First-principles data

Compound  Case  Theory  Remark  log10 of the net rate per site in s⁻¹ at 250 °C, ignoring competing reactions  log10 of the net rate per site in s⁻¹ at 400 °C, ignoring competing reactions  log10 of the net rate per site in s⁻¹ at 550 °C, ignoring competing reactions
aminated monoclinic HfO2(001), with 3.8 bridging NH2 and 3.8 bridging OH per nm²  reaction [C6H6N]* + MoO2Cl2 → Cl* + [C6H6N]MoO2Cl at a full inhibitor layer of aniline (bound by aniline + NH2* → C6H6N* + NH3; 3.8 per nm²), 1.06 nm² cell, gas at 10 Pa  transition-state theory on HSE06-D3(BJ)//r2SCAN+rVV10  not checked against measurements; an unconfirmed saddle; the slab has a lower form; with estimated vibrations  -6.5  -5.3  -4.4